DFT results

Formula; Space group; System; Theory; n at 589 nm (for ħω < direct E_g); Optical birefringence at λ = 589 nm (provided ħω is below the direct bandgap)
LuBiO3; Pnma; gap: HSE06, wavelength: 589, thickness: 500; r2SCAN with independent particles and HSE06's gap, at 589 nm; 2.36; 0.069
LuYO3; #8; gap: HSE06, wavelength: 589, thickness: 500; r2SCAN with independent particles and HSE06's gap, at 589 nm; 1.99; 0.046
VO2; #190; gap: HSE06, wavelength: 589, thickness: 500; r2SCAN+U with independent particles and HSE06's gap, at 589 nm; 2.08; 0.099
Ba3(AsO4)2; #166; gap: HSE06, wavelength: 589, thickness: 500; r2SCAN with independent particles and HSE06's gap, at 589 nm; 1.81; 0.013
KScSe2; #166; gap: HSE06, wavelength: 589, thickness: 500; r2SCAN+rVV10 with independent particles and HSE06's gap, at 589 nm; 2.57; 0.264
AuBr; #63; gap: HSE06, wavelength: 589, thickness: 500; r2SCAN+D4 with independent particles and HSE06's gap, at 589 nm; 2.32; 0.585
EuSO4; #88; gap: HSE06, wavelength: 589, thickness: 500; r2SCAN with independent particles and HSE06's gap, at 589 nm; 1.76; 0.010
LuUO4; #127; gap: HSE06, wavelength: 589, thickness: 500; r2SCAN with independent particles and HSE06's gap, at 589 nm; 2.30; 0.166